Calculated properties

Within DFT-r2SCAN, ordered In₀.₈Al₀.₂P₀.₂As₀.₈ (Cm) (-1% biaxial strain in the (010) plane) is found to have a directional harmonic mean hole mass ⟨1/mh*⟩⁻¹ of 0.128 m₀, a strain-induced change in total energy of 2.119 meV per atom and a direction-averaged in-plane stress σip (positive for tension) of -1.274 GPa. Within DFT-PBE, CsGeI₂Br (Pmmm) (-1% biaxial strain in the (001) plane) is found to have a directional harmonic mean hole mass ⟨1/mh*⟩⁻¹ of 0.338 m₀, a strain-induced change in total energy of 0.985 meV per atom and a direction-averaged in-plane stress σip (positive for tension) of -0.394 GPa. Within DFT-PBEsol, ordered Ge₀.₂₅Si₀.₇₅O₂ (C2) is found to have an effective mass of electrons of 0.59 m₀. A sheet of TiS2 was studied in HSE03, where its ionization potential (IP) equals 6.00 eV. Within PET-MAD-S 1.6 (machine-learned potential), Pb2SSe (P2/m) (-1% biaxial strain in the (010) plane) (remark: without LO-TO splitting) is found to have a highest Γ-point phonon frequency of 202 1/cm. Ge4SSe2Te (Pm) (+4.5% uniaxial strain along [001], other dimensions held) was studied in DFT (LDA) (remark: doubtful), where its directional harmonic mean hole mass ⟨1/mh*⟩⁻¹ equals 0.635 m₀. Within DFT-PBEsol, BaSrHf2O6 (Pmm2) (remark: doubtful: it includes the strain energy of another functional's geometry) is found to have a formation energy per atom of -3.56 eV/atom. MgAg₂ (Immm) (-2.25% uniaxial strain along [001]) was studied in PET-MAD-S 1.6 (machine-learned potential), where its average volume per atom equals 17.7 Å3/atom.